First-principles data

interstitial H in amorphous In-Si oxide (In:Si = 14:1), Fermi level at the conduction band minimum, against ½H2 by DD-PBE0 (remark: a learned potential made the glass; the activation energy is too high, to judge by measurements on In-Ga-Zn oxides) => standard deviation among samples of the sum E_f(most stable site) + long-range E_m, charge +1 0.06 eV
interstitial hydrogen in amorphous indium silicon oxide (In:Si = 5:1), E_F = E_CBM, μ = ½E(H2) by HSE06 (relaxed in HSE06) (remark: a learned potential made the glass; the activation energy is too high, to judge by measurements on In-Ga-Zn oxides) => standard deviation among samples of the sum E_f(most stable site) + long-range E_m, charge +1 0.12 eV